First-principles data

Q: What does RPBE//rev-vdW-DF2 give for the reaction TiI4* + SiI3* → TiI3* + SiI4* on Si-terminated TiSi(210) (axes b < c < a) (remark: this method puts whole depositions too far uphill; an adsorbate has partly split)?
A: The ΔrE for separately adsorbed species is 0.18 eV.

Task: estimate the r2SCAN+rVV10 result for the reaction MoCl5 → MoCl4* + Cl* at a full inhibitor layer of aniline (bound by aniline → C6H6N* + ½ H2; 1.9 per nm²), less one molecule per cell, on Ru (0001), bare (simulation cell cross-section 1.57 nm²) (remark: not checked against measurements; other bonds change too).
Answer: reaction energy to the adsorbed products, relative to the separated reactants -6.64 eV